Calculated properties

substitutionally Al-doped MgZnO₂ (Pmc21, 6.25% of Zn sites, 1.3×10²¹ cm⁻³) (ordered alloy supercell, periodic charge-neutral doping, pristine r2SCAN lattice constants) was studied in r2SCAN meta-GGA (remark: the same calculation in HSE06 missed its lab check), where its change in the electron optical mass on including SOC (rigid bands of the undoped host filled with as many electrons) equals 0.0 %. Within r2SCAN meta-GGA, Zn₂SnO₄ (P₄₁₂₂) doped with Ga on 3.12% of the Zn sites (7.7×10²⁰ cm⁻³) (supercell with periodic neutral dopants, first shell 6 O, lattice vectors of the undoped host (r2SCAN), local symmetry 2) (remark: the same calculation in HSE06 missed its lab check; another form is close in energy, and other methods may prefer it) is found to have a change in the electron optical mass on including SOC (rigid bands of the undoped host filled with as many electrons) of 0.0 %. Within r2SCAN on r2SCAN+rVV10 geometries, 2H-phase WS₂ (P63/mmc) with 3.12% V-for-W substitution (dopant concentration 5.7×10²⁰ cm⁻³) (bulk layered solid, periodic dopant array in the neutral charge state, lattice constrained to that of the undoped solid (r2SCAN+rVV10)) (remark: the same calculation in HSE06 missed its lab check) is found to have a relative SOC shift of the hole optical mass in the pristine crystal under equivalent rigid-band hole doping of 1 %.